Calculated properties

| Formula | Case | Functional | Remark | Result |
|---|---|---|---|---|
| the reaction Rh(CH2CHCHCH2)(Cp)* → Rh(cyclo[CCHCHCHCH])(CH2CHCHCH2)* + H* on Rh(100) | - | harmonic transition-state theory on r2SCAN+rVV10//rev-vdW-DF2 | the same calculation in rev-vdW-DF2 missed its lab check on barriers; an adsorbate's ring lies on the surface, and has nearly left its metal; it probably has a faster way to split | log10 of the rate constant of the forward reaction in s⁻¹ at 200 °C 9.1; log10 of the rate constant of the forward reaction in s⁻¹ at 300 °C 9.8; log10 of the rate constant of the forward reaction in s⁻¹ at 400 °C 10.2; 300 °C reverse rate constant per site at unit coverages, log10(k/s⁻¹) 2.8 |
| loss of one H atom from adsorbed HCN to the Pt(111) surface, leaving CN* and H* | - | harmonic transition-state theory on optB88-vdW//rev-vdW-DF2 | the same calculation in rev-vdW-DF2 missed its lab check on barriers | log10 of the rate constant of the forward reaction in s⁻¹ at 200 °C 3.3; log10 of the rate constant of the forward reaction in s⁻¹ at 300 °C 5.1; log10 of the rate constant of the forward reaction in s⁻¹ at 400 °C 6.4; 300 °C reverse rate constant per site at unit coverages, log10(k/s⁻¹) 5.4; log10 γ at 300 °C, γ = reaction probability per gas-surface collision -2.5 |
| the reaction N2H4* → NH2NH* + H* on Mo(321) precovered with 2.4 (Cp) per nm² | 1.67 nm² cell | harmonic transition-state theory on optB88-vdW//rev-vdW-DF2 | the same calculation in rev-vdW-DF2 missed its lab check on clean surfaces' barriers; the layer has a lower arrangement that the search missed | log10 of the rate constant of the forward reaction in s⁻¹ at 200 °C 9.8; log10 of the rate constant of the forward reaction in s⁻¹ at 300 °C 10.4; log10 of the rate constant of the forward reaction in s⁻¹ at 400 °C 10.8; 300 °C reverse rate constant per site at unit coverages, log10(k/s⁻¹) 2.3 |
| surface reaction SiH$_2$Cl$_2$(a) → SiH$_2$Cl(a) + Cl(a) on the Si termination of NiSi$_2$(111) in the presence of 15.6 preadsorbed Si atoms per nm² | 1.15 nm² of surface per periodic cell | harmonic transition-state theory on RPBE//rev-vdW-DF2 | the reactant is unbound in this method, so this means little | log10 of the rate constant of the forward reaction in s⁻¹ at 200 °C 3.3; log10 of the rate constant of the forward reaction in s⁻¹ at 300 °C 4.8; log10 of the rate constant of the forward reaction in s⁻¹ at 400 °C 5.9 |
| reaction NiCl2* + Si* → NiCl* + SiCl* on Ni/Si-terminated NiSi(111) precovered with 2.6 Si per nm² | 1.16 nm² of surface per periodic cell | harmonic transition-state theory on r2SCAN+rVV10//rev-vdW-DF2 | the same calculation in rev-vdW-DF2 missed its lab check on clean surfaces' barriers; it may split as it lands; may be too fast, as any rise to the separated fragments isn't counted | log10 of the forward reaction rate per site in s⁻¹ at unit coverages and 200 °C 7.8; log10 of the forward reaction rate per site in s⁻¹ at unit coverages and 300 °C 8.7; log10 of the forward reaction rate per site in s⁻¹ at unit coverages and 400 °C 9.2 |
| dissociation of adsorbed Co(CH$_2$CHCH$_2$)(CO)$_3$ into adsorbed Co(CO)$_3$ and CH$_2$CHCH$_2$ on Si-terminated CoSi$_2$(111) with 6.1 preadsorbed I atoms per nm² | 1.49 nm² of surface per periodic cell | harmonic transition-state theory on RPBE//rev-vdW-DF2 | the barrier may be far too high, as the path may not begin at the reactant's lowest pose; the layer rearranges into a higher form than its reference, and a lower one may exist; the search may have missed a lower arrangement of the layer; a lower path may have been missed; may be too fast, as any rise to the separated fragments isn't counted; the reactant is unbound in this method, so this means little | log10 of the rate constant of the forward reaction in s⁻¹ at 200 °C -23.9; log10 of the rate constant of the forward reaction in s⁻¹ at 300 °C -17.7; log10 of the rate constant of the forward reaction in s⁻¹ at 400 °C -13.4 |
| reaction CHC(O)CC(O)O* + O* → CC(O)CC(O)O* + OH* on the Ir(100) surface | - | harmonic transition-state theory on RPBE//rev-vdW-DF2 | a lower minimum lies just before the saddle | log10 of the forward reaction rate per site in s⁻¹ at unit coverages and 200 °C 6.0; log10 of the forward reaction rate per site in s⁻¹ at unit coverages and 300 °C 7.2; log10 of the forward reaction rate per site in s⁻¹ at unit coverages and 400 °C 8.1 |
| reaction Ti(cyclo[CCHCHCHCH])(Cp)* → Ti(Cp)* + cyclo[CCHCHCHCH]* on Si/Ti-terminated Ti5Si3(0001) | - | harmonic transition-state theory on optB88-vdW//rev-vdW-DF2 | the same calculation in rev-vdW-DF2 missed its lab check on barriers; the program warned about an electronic state; an adsorbate's ring lies on the surface, and has nearly left its metal; the path may rise further; only an estimate, as no saddle converged | log10 of the rate constant of the forward reaction in s⁻¹ at 200 °C 6.3; log10 of the rate constant of the forward reaction in s⁻¹ at 300 °C 7.3; log10 of the rate constant of the forward reaction in s⁻¹ at 400 °C 8.1 |
| dissociation of Al(CH$_3$CH(CH$_2$)CH$_3$)3* into Al(CH$_3$CH(CH$_2$)CH$_3$)2* and CH$_3$CH(CH$_2$)CH$_3$* on Al-terminated RuAl(100) | - | harmonic transition-state theory on rev-vdW-DF2 | this method missed its lab check on barriers | log10 of the rate constant of the forward reaction in s⁻¹ at 200 °C 5.9; log10 of the rate constant of the forward reaction in s⁻¹ at 300 °C 7.3; log10 of the rate constant of the forward reaction in s⁻¹ at 400 °C 8.2 |
| the reaction MoO2Br2* → MoOBr2* + O* on Si-terminated tetragonal MoSi2(112) precovered with 8.1 Cl per nm² | 1.24 nm² cell | harmonic transition-state theory on rev-vdW-DF2 | this method missed its lab check on clean surfaces' barriers; the surface itself rearranges; an adsorbed state may be short-lived; the layer has a lower arrangement that the search missed; the layer rearranges into a higher form than its reference, and a lower one may exist; may include a further rebuilding of the surface; may be too fast, as any rise to the separated fragments isn't counted | log10 of the rate constant of the forward reaction in s⁻¹ at 200 °C 9.8; log10 of the rate constant of the forward reaction in s⁻¹ at 300 °C 10.1; log10 of the rate constant of the forward reaction in s⁻¹ at 400 °C 10.2 |
| surface reaction SiCl$_4$(ad) → SiCl$_3$(ad) + Cl(ad) on the Si termination of tetragonal WSi$_2$(112) in the presence of preadsorbed Si (14.5 atoms per nm²) | 1.24 nm² of surface per periodic cell | harmonic transition-state theory on rev-vdW-DF2 | this method missed its lab check on clean surfaces' barriers; an adsorbed state may be short-lived; the search may have missed a lower arrangement of the layer; the saddle is mainly another motion than the bond's breaking | log10 of the rate constant of the forward reaction in s⁻¹ at 200 °C 7.8; log10 of the rate constant of the forward reaction in s⁻¹ at 300 °C 8.6; log10 of the rate constant of the forward reaction in s⁻¹ at 400 °C 9.1 |
| the reaction SiBr2I* → SiBr2* + I* on Sc/Si-terminated ScSi(010) (axes c < a < b) | - | harmonic transition-state theory on rev-vdW-DF2 | this method missed its lab check on barriers; the saddle is mainly another motion than the bond's breaking; further bonds break past the saddle | log10 of the rate constant of the forward reaction in s⁻¹ at 200 °C 11.5; log10 of the rate constant of the forward reaction in s⁻¹ at 300 °C 11.7; log10 of the rate constant of the forward reaction in s⁻¹ at 400 °C 11.9; 300 °C reverse rate constant per site at unit coverages, log10(k/s⁻¹) -0.1 |
| loss of one Cl atom from adsorbed Al(CH$_3$)$_3$Cl to the Ru(0001) surface, leaving Al(CH$_3$)$_3$* and Cl* | - | harmonic transition-state theory on rev-vdW-DF2 | this method missed its lab check on barriers; a bond is so stretched that an adsorbate may be little more than its pieces; only an estimate, as no saddle converged | log10 of the rate constant of the forward reaction in s⁻¹ at 200 °C 10.2; log10 of the rate constant of the forward reaction in s⁻¹ at 300 °C 10.7; log10 of the rate constant of the forward reaction in s⁻¹ at 400 °C 11.0 |
| *MoO$_2$ → *MoO + *O on Mo$_5$Si$_3$(110) (Si-terminated) | - | harmonic transition-state theory on optB88-vdW//rev-vdW-DF2 | the same calculation in rev-vdW-DF2 missed its lab check on barriers; the saddle has no imaginary mode on a rigid slab | log10 of the rate constant of the forward reaction in s⁻¹ at 200 °C 9.2; log10 of the rate constant of the forward reaction in s⁻¹ at 300 °C 9.8; log10 of the rate constant of the forward reaction in s⁻¹ at 400 °C 10.2; 300 °C reverse rate constant per site at unit coverages, log10(k/s⁻¹) 8.2 |
| Al(CH$_3$)F$_2$(ads) → Al(CH$_3$)F(ads) + F(ads) on Al-terminated D023-ZrAl$_3$(110) | - | harmonic transition-state theory on r2SCAN+rVV10//rev-vdW-DF2 | the same calculation in rev-vdW-DF2 missed its lab check on barriers | log10 of the rate constant of the forward reaction in s⁻¹ at 200 °C 7.6; log10 of the rate constant of the forward reaction in s⁻¹ at 300 °C 8.7; log10 of the rate constant of the forward reaction in s⁻¹ at 400 °C 9.4; 300 °C reverse rate constant per site at unit coverages, log10(k/s⁻¹) 10.5; log10 γ at 300 °C, γ = reaction probability per gas-surface collision 0.0 |
| adsorbed AlCl2I → adsorbed AlClI + adsorbed Cl on θ-CuAl2(101) with Al/Cu termination | - | harmonic transition-state theory on RPBE//rev-vdW-DF2 | - | log10 of the rate constant of the forward reaction in s⁻¹ at 200 °C 11.9; log10 of the rate constant of the forward reaction in s⁻¹ at 300 °C 12.1; log10 of the rate constant of the forward reaction in s⁻¹ at 400 °C 12.2; 300 °C reverse rate constant per site at unit coverages, log10(k/s⁻¹) 11.6; log10 γ at 300 °C, γ = reaction probability per gas-surface collision 0.0 |